Simulation summary

r²SCAN run on Cs3AgCd2F9 [P-3m1] finished: maximum ρλ over the transport axes = 419 ×10⁻¹⁶ Ω m², spin polarization of the current = -100 %
r²SCAN run on hexagonal Co1 Ge2 Zr6 [P6̄2m] finished: ε2^inter(3 eV) = 12, ε2^inter(5 eV) = 11
r²SCAN run on trigonal C1 N1 Sn2 V4 [P3̄m1] finished: average net Bader charge per V atom = 1.22 e, average net Bader charge per Sn atom = -0.62 e, average net Bader charge per C atom = -1.85 e, average net Bader charge per N atom = -1.78 e
r²SCAN run on BiTaW2O10 [Amm2] finished: average volume of bismuth atoms by Bader partitioning = 20.0 Å^3, average volume of tantalum atoms by Bader partitioning = 9.1 Å^3, average volume of tungsten atoms by Bader partitioning = 9.0 Å^3, average volume of oxygen atoms by Bader partitioning = 14.2 Å^3
r²SCAN run on tetragonal Ca1 Cu4 Ga8 [I4/mmm] finished: real part ε1 of the complex permittivity for 633 nm light = -24, ε″(633 nm) = 34
r²SCAN run on Sillén X1 phase BaBiO₂Br finished: average net Bader charge per Ba atom = 1.59 e, average net Bader charge per Bi atom = 1.79 e, average net Bader charge per O atom = -1.29 e, average net Bader charge per Br atom = -0.80 e
r²SCAN run on La2Ni4PtSb3 [P-4m2] finished: ε2^inter(3 eV) = 9.0, ε2^inter(5 eV) = 8.9
r²SCAN run on epsilon-Ag2V4O11 [C2/m] finished: bandgap pressure coefficient αP = -42.0 meV/GPa, computed ∂Eg/∂(ln V) = 3.12 eV, computed hydrostatic deformation potential of the lowest direct gap (dE/d ln V) = 3.42 eV, bulk modulus = 74.4 GPa